{"formula": "LiZrMn2Se6", "sg": "P-3m1", "case": "neutral Se vacancy (next to 3 Mn), 30-atom cell", "xc": "MS0", "D(E) averaged from about 0.4 eV below to about 0.4 eV above EF [states/eV per atom]": 0.265, "spin polarization near the Fermi level [%]": 87.89, "total spin moment ms of the cell [Bohr magnetons]": 23, "max. atomic spin moment ms [Bohr magnetons]": 4.000}
{"formula": "VNbO4", "sg": "I41/a", "case": "(001) surface, 5.1 Å film", "xc": "GGA-PBEsol", "work function [eV]": 4.48}
{"formula": "SnZnTe2", "sg": "Pmmn", "xc": "rev-vdW-DF2", "index of refraction n for 193 nm light": 1.217, "imaginary part of the refractive index at 193 nm": 2.252}
{"formula": "tetragonal lanthanum palladium gold phosphide (La2Pd3AuP4)", "sg": "P-4m2", "case": "neutral P antisite on the Pd site (P_Pd) (4-fold site), 40-atom supercell, elemental reference states", "xc": "HSE", "remark": "doubtful: it includes the strain energy of another functional's geometry", "E_form [eV]": 2.58}
{"formula": "tetragonal Ti-Pd compound Ti3Pd5", "sg": "P4/mmm", "case": "Sn substituting for Pd (Sn_Pd) (next to 2 Pd and 8 Ti), site fraction 1/20", "xc": "r2SCAN+D3(BJ)-ATM", "ΔE_sub [eV]": 0.18}
{"formula": "orthorhombic Ni-Sn compound NiSn2(010) slab", "sg": "Pnma", "case": "4.0-Å-thick slab", "xc": "HISS", "remark": "doubtful: it includes the strain energy of another functional's geometry", "E_surf [J/m²]": 0.90}
{"formula": "K2Y4Cu4Se9", "sg": "C2/m", "case": "neutral K vacancy, 38-atom cell, from the pure elements", "xc": "GGA-PBEsol", "remark": "doubtful: it relaxed to a cell whose proportions differ from the given one's by over 8%", "E_form [eV]": 2.69}
{"formula": "Fe9Al7In5", "sg": "P1", "xc": "GGA-PBEsol", "volume [Å³/atom]": 14.7}
{"formula": "rhombohedral Co-Pd compound Co6Pd(11-20) slab", "sg": "R-3m", "case": "6.3-Å-thick slab", "xc": "GGA-PBEsol", "net spin moment [μB/atom]": 1.55}
{"formula": "cubic Fe-Ga-Al compound Fe2GaAl", "sg": "Pm-3m", "case": "neutral Fe antisite on the Ga site (Fe_Ga) (site 2 of 2), 32-atom supercell, elemental reference states", "xc": "PET-OMat-S (machine-learned potential)", "E_form [eV]": -0.06}
{"formula": "orthorhombic Mn-Rh-Al compound MnRh6Al5(010) slab", "sg": "Cmmm", "case": "18.9-Å-thick slab", "xc": "LDA", "remark": "doubtful: it includes the strain energy of another functional's geometry", "E_surf [J/m²]": 2.44}
{"formula": "Nb3Cu", "sg": "P4/nmm", "case": "neutral Cu-on-Nb antisite (next to 1 Cu and 13 Nb), 32-atom cell", "xc": "GGA-PBEsol", "D(E) averaged from about 0.4 eV below to about 0.4 eV above EF [states/eV per atom]": 0.809}
{"formula": "tetragonal Zr2Pd2Cu2GaAl", "sg": "P-4m2", "xc": "GGA-PBEsol", "D(E) averaged from about 0.4 eV below to about 0.4 eV above EF [states/eV per atom]": 0.412}
{"formula": "tetragonal cobalt zirconium silicide (Co2ZrSi2)", "sg": "I4/mmm", "case": "Ag substituting for Zr (Ag_Zr), site fraction 1/5", "xc": "r²SCAN", "ΔE_sub [eV]": 3.98}
{"formula": "trigonal TlPtAsO6(11-20) slab", "sg": "P312", "case": "10.2-Å-thick slab", "xc": "LDA", "remark": "doubtful: it includes the strain energy of another functional's geometry", "E_surf [J/m²]": 1.65}
{"formula": "hexagonal vanadium gallium carbide (V3GaC2)", "sg": "P63/mmc", "case": "Ge substituting for Ga (Ge_Ga), site fraction 1/8", "xc": "r2SCAN+SOC", "ΔE_sub [eV]": 0.31}